Simulation summary

At the PET-MAD-S 1.6 (machine-learned potential) level, Ge substituting for Si (6-fold site) in BaAu6Si8 (R-3) (1 in 16) shows a substitution energy of 0.18 eV.
According to MACE-MPA-0 (machine-learned potential), Cl_O (next to 1 Cd, 2 Mg and 1 Sn) in ordered Mg1.5Cd0.5SnO4 (Imm2, No. 44) (1/16 substitution) has a substitution energy of 2.49 eV.
At the hybrid DFT (HSE06) level, Cd_Au in CuAu2 (I4/mmm, No. 139) (1/18 substitution) (remark: doubtful) shows a substitution energy of -0.31 eV.
At the PET-MAD-S 1.6 (machine-learned potential) level, Au_Ag (next to 12 Ag) in Ag4Pt (R-3m, No. 166) (1/28 substitution) shows a substitution energy of -0.20 eV.
At the rev-vdW-DF2 level, Bi substituting for Si in Mg2SiTe4 (I-42m) (1 in 8) (remark: doubtful: it includes the strain energy of another functional's geometry) shows a substitution energy of 0.77 eV.
According to hybrid DFT (HSE06), P_As in Pt2BaAs2 (I4/mmm, No. 139) (1/10 substitution) (remark: doubtful: it includes the strain energy of another functional's geometry) has a substitution energy of -0.14 eV.
According to WC, Ge_Al in AlCo2Si2 (P-3m1, No. 164) (1/9 substitution) (remark: doubtful: it includes the strain energy of another functional's geometry) has a substitution energy of 0.88 eV.
According to DFT (r2SCAN), Si substituting for Al (next to 6 Al and 4 Ni) in CaNi5Al7 (C2) (1 in 14) has a substitution energy of -0.08 eV.
At the DFT-PBEsol level, Fe_Cu in stannite ZnCu2GeSe4 (1/8 substitution) shows a substitution energy of 0.79 eV.
At the r2SCAN+rVV10 level, Si_P in Fe2P2O7 (C2/m, No. 12) (1/6 substitution) (remark: doubtful: the reference from which the result counts may be unsound) shows a substitution energy of -3.15 eV.
According to mBEEF, Zn substituting for Cu in Zr3NiCu2Al3 (P31m) (1 in 6) (remark: doubtful: it includes the strain energy of another functional's geometry) has a substitution energy of -0.07 eV.
At the hybrid DFT (HSE06) level, Hg_Cd in stannite SnCdCu2Te4 (1/4 substitution) (remark: doubtful: it includes the strain energy of another functional's geometry) shows a substitution energy of 0.59 eV.
At the DFT (r2SCAN) level, In_Pd in Al3Pd2La (P6/mmm, No. 191) (1/12 substitution) shows a substitution energy of 1.57 eV.
At the DFT (r2SCAN) level, Sb_Se (site 2 of 2) in HgAg2SiSe3Te (Cm, No. 8) (1/12 substitution) shows a substitution energy of 1.29 eV.
According to DFT-PBEsol, Si_C (next to 3 Hf and 3 Ta) in Ta2HfV2C5 (R3m, No. 160) (1/20 substitution) has a substitution energy of 4.11 eV.
According to DFT (r2SCAN), Mo_In in InSb (P3m1, No. 156) (1/18 substitution) (remark: doubtful) has a substitution energy of 2.68 eV.
At the vdW-DF3-opt2 level, Be substituting for Pd in PdSe2 (Pa-3) (1 in 16) shows a substitution energy of 0.15 eV.
At the r2SCAN+rVV10 level, Ni_Fe in FeCrCoO4 (Imma, No. 74) (1/4 substitution) (remark: not the ground state; doubtful: it includes the strain energy of another functional's geometry) shows a substitution energy of 1.59 eV.
At the r2SCAN+rVV10 level, Sb substituting for Sn in Zr5Sn3P (P63/mcm) (1 in 12) shows a substitution energy of -0.48 eV.
According to DFT (r2SCAN), Bi_Sn (site 3 of 3) in ordered SnSSe0.75Te0.25 (Cm, No. 8) (1/8 substitution) has a substitution energy of 0.97 eV.
According to DFT (r2SCAN), Re substituting for Al in B2 RhAl (Pm-3m) (1 in 16) has a substitution energy of 4.49 eV.
At the DFT (LDA) level, I substituting for Te (site 1 of 2) in Sc6As2Te3Se (P-1) (1 in 9) (remark: doubtful: it includes the strain energy of another functional's geometry) shows a substitution energy of 0.39 eV.
According to DFT (LDA), Pb_Ag (next to 10 Ag and 2 Sn) in SnAg8 (I4/mmm, No. 139) (1/24 substitution) (remark: doubtful: it includes the strain energy of another functional's geometry) has a substitution energy of 0.70 eV.
At the N12 level, N_S in Cu2GeSSe2 (Cm, No. 8) (1/6 substitution) shows a substitution energy of 1.48 eV.
At the hybrid DFT (HSE06) level, Pb_Zn (site 3 of 3) in Zn2SiO4-V (1/8 substitution) shows a substitution energy of 3.05 eV.
According to MACE-MPA-0 (machine-learned potential), Au_Co in GaNiCoFe (I-4m2, No. 119) (1/8 substitution) has a substitution energy of 0.85 eV.
At the DFT-PBEsol level, Mn_Cu in černýite (SnCdCu2S4) (1/8 substitution) shows a substitution energy of 0.44 eV.
At the SCAN+rVV10 level, Sn_Al (site 1 of 2) in AlGa2P3 (Pm, No. 6) (1/4 substitution) (remark: doubtful: it includes the strain energy of another functional's geometry) shows a substitution energy of 2.58 eV.
According to r2SCAN+SOC, Hg_Au (site 3 of 4) in Au8Pd3 (C2/m, No. 12) (1/24 substitution) (remark: doubtful: it includes the strain energy of another functional's geometry) has a substitution energy of -0.12 eV.
According to hybrid DFT (HSE06), Hf_Ti in Ga4MnTi (P4/mmm, No. 123) (1/4 substitution) has a substitution energy of 0.70 eV.
According to DFT (r2SCAN), Sn substituting for Cu in Pt7Cu (Fm-3m) (1 in 4) (remark: doubtful) has a substitution energy of -0.93 eV.
According to MACE-MPA-0 (machine-learned potential), N_O (3-fold site) in M-TaGdO4 (1/16 substitution) has a substitution energy of 4.67 eV.